Calculated properties

DFT-r2SCAN run on Ca4Cu3Ge in Pmm2 finished: bulk modulus K = 42 GPa
r2SCAN+U run on Rb4Mg3MnF12 in Im-3m finished: μ_0M_s = 0.21 T
DFT-r2SCAN run on K2Tl2CdF6 in C2/m finished: conduction-band effective mass = 0.69 m₀
r2SCAN+rVV10 run on InGaThCl6 in P-31c finished: electric field gradient V_zz at Cl = -3.46 ×10²¹ V/m², Cl quadrupolar asymmetry parameter η_Q = 0.37, size of the Cl NMR quadrupolar coupling C_Q = 6.83 MHz, highest ν_NQR(Cl) = 3.49 MHz